Formula & System & Method & Remark & Energy change on moving the solute from its most stable bulk Cu site to the most stable segregation site (negative if bound) [eV] \\
\hline
Cl at the Σ9 (111)/(-1-15)[1-10] asymmetric tilt grain boundary in fcc Cu & 1.0 solutes per nm² of boundary & PBEsol & the same calculation in r2SCAN missed its lab check; a lower structure may exist & -0.60 \\